DFT results

Task: estimate the r²SCAN+rVV10 result for a C atom (in C7H11HfN; bonded to H, 2 C and Hf; one of 5 alike) of the adsorbed product of the step O-Hf(C5H5)(NMe2)2* + H → O-Hf(C5H5)(NMe2)* + HNMe2 (earlier: HfCp(NMe2)3 binds at O-H and loses NMe2 as HNMe2) on (101)-oriented α-cristobalite SiO2 with a single-silanol surface concentration of 4.9 × 10¹⁴ cm⁻² (coverage = 0.61/nm2) (remark: the product may have lower forms).
Answer: bond length C-H 1.08 Å, shortest bond length C-C 1.42 Å, longest bond length C-C 1.43 Å, bond length C-Hf 2.40 Å and height above the adsorbate-free surface's top heavy atom 3.3 Å

Task: estimate the r²SCAN+rVV10 result for a C atom (bonded to H and 2 N; one of 3 alike) of gaseous tris(N,N'-diisopropylformamidinato)indium (In(iPr-fmd)3) (single molecule in vacuum).
Answer: bond length C-H 1.10 Å and bond length C-N 1.32 Å

Task: estimate the r²SCAN+rVV10 result for a C atom (bonded to H and 2 O) of intact adsorbed HCOOH on bare TiN(100) (coverage 0.86 per nm²) (remark: at best metastable, as a reacted form is lower).
Answer: bond length C-H 1.10 Å, shortest bond length C-O 1.23 Å, longest bond length C-O 1.29 Å and height above the adsorbate-free surface's top heavy atom 2.9 Å

Q: What does r²SCAN+rVV10 give for a C atom (bonded to H and 2 C, and to Ir of the surface) of intact adsorbed acetylacetone (enol) on clean Ir(111) (coverage = 0.98/nm2)?
A: The bond length C-H is 1.09 Å, the shortest bond length C-C is 1.44 Å, the longest bond length C-C is 1.49 Å, the bond length C-Ir (to the surface) is 2.17 Å and the height above the adsorbate-free surface's top heavy atom is 2.2 Å.

Task: estimate the r²SCAN+rVV10 result for a C atom (bonded to H and 2 C; one of 2 alike) of intact adsorbed benzotriazole on bare Si(100), with buckled dimers (p(2×2)) (coverage 0.85 per nm²).
Answer: bond length C-H 1.08 Å, shortest bond length C-C 1.36 Å, longest bond length C-C 1.43 Å and height above the adsorbate-free surface's top heavy atom 3.3 Å

Q: What does r²SCAN+rVV10 give for a C atom (in C7H10Pt; bonded to 3 H and C) of reacted Pt(MeCp)Me3 (split into C7H10Pt (on Co) and 2 × CH3 (on Co)) on bare Co(0001) (coverage 1.19 per nm²) (remark: other products may be lower)?
A: The bond length C-H is 1.09 Å, the bond length C-C is 1.50 Å and the height above the adsorbate-free surface's top heavy atom is 5.1 Å.

Task: estimate the r²SCAN+rVV10 result for a C atom (bonded to 2 H and 2 C) of intact adsorbed CpH on clean RuAl(110) surface (coverage = 1.00/nm2).
Answer: bond length C-H 1.10 Å, bond length C-C 1.52 Å and height above the adsorbate-free surface's top heavy atom 2.7 Å

Q: What does r²SCAN+rVV10 give for a C atom (bonded to 2 H, C and S) of intact adsorbed EtSH on uncovered, distorted (100) face of TaN in its cubic phase (coverage = 0.65/nm2) (remark: the thin slab distorts; the surface is metastable, as it has a lower form)?
A: The bond length C-H is 1.09 Å, the bond length C-C is 1.51 Å, the bond length C-S is 1.83 Å and the height above the adsorbate-free surface's top heavy atom is 2.7 Å.